Calculated properties

The reaction O-H* + O-Ru(EtCp)* → (O)2Ru* + EtCpH (later ligand exchange; following O-H* + Ru(EtCp)(dmpd) → O-Ru(EtCp)* + Hdmpd; the grafted Ru is bonded to one O and one OH of the surface; dmpd = 2,4-dimethylpentadienyl) on amorphous SiO₂ surface with an OH density of 4.1 nm⁻² (surface cell area 1.45 nm²) was studied in HSE06-D3(BJ)//r²SCAN+rVV10 (remark: not checked against measurements; one patch of a glass that a learned potential made), where its reaction energy to separated products at the most favourable site found equals 3.96 eV.

the gas-phase reaction Ru(Me-amd)2(CO)2 + H2 → RuH(Me-amd)(CO)2 + HMe-amd (Me-amd: N,N'-dimethylacetamidinato) was studied in transition-state theory on CCSD(T)//PBE0-D3(BJ) (remark: not checked against measurements; oxidative addition wasn't searched), where its common logarithm of the pseudo-unimolecular rate constant in s⁻¹ at 200 °C with the co-reactant at 100 Pa equals -7.3, its common logarithm of the pseudo-unimolecular rate constant in s⁻¹ at 300 °C with the co-reactant at 100 Pa equals -5.3 and its common logarithm of the pseudo-unimolecular rate constant in s⁻¹ at 400 °C with the co-reactant at 100 Pa equals -3.8.

the gas-phase reaction SnMe3(acac) → SnMe2(acac) + Me (acac: acetylacetonato) was studied in a collision-limit estimate on CCSD(T)//PBE0-D3(BJ) (remark: not checked against measurements), where its upper bound on log10(k∞/s⁻¹) at 200 °C equals -12.6, its upper bound on log10(k∞/s⁻¹) at 300 °C equals -7.2 and its upper bound on log10(k∞/s⁻¹) at 400 °C equals -3.4.

Within LAK on r²SCAN geometries, an O atom (bonded to 3 In and 1 Ga; 2.98 Å from the defect) at an O vacancy holding one H (charge +1; as H on metal; the missing O was bonded to 1 In, 1 Ga and 1 Zn; nearest metals In at 1.9 Å, Ga at 2.3 Å, Zn at 2.4 Å, In at 2.8 Å and In at 3.4 Å) in a-InGaZnO₄ (remark: such values missed their lab check; a learned potential made the glass; the sign means little, as η is near 1) is found to have an oxygen-17 quadrupolar coupling C_Q of 3.44 MHz.